Computed values

compound	space group	system	method	remark	result
Cl$_6$Rb$_2$V	I4/mmm, tetragonal	-	r2SCAN+U+rVV10	the magnetic order is undecided	max. atomic moment 0.97 μ_B; saturation magnetisation μ_0M_s 0.05 T; ferromagnetic stabilization energy relative to the lowest competing magnetic order 0.0 meV per magnetic atom
NpTe2	P4/nmm	-	r2SCAN+rVV10	-	cell volume per atom 30.0 A^3/atom
Cs$_2$PbS$_2$	Ibam, orthorhombic	no spin	DFT-PBE	-	cell volume per atom 40.9 A^3/atom
K5Fe2P4	I222	-	a learned potential	-	relative energy of the lowest competing CSP structure (this crystal = 0, both MLIP-relaxed) -29 meV atom⁻¹
AcSiO2N	C2	-	DFT-r2SCAN	-	cell volume per atom 15.3 A^3/atom
Sc3Ti(BO3)4	R32	-	DFT-PBE	-	magnetic moment 0.05 μ_B/atom
As$_2$MnRa	Pmm2, orthorhombic	-	DFT-r2SCAN	-	formation energy -0.86 eV per atom
HfBe2	I41/amd	-	DFT-r2SCAN	-	formation energy -0.14 eV per atom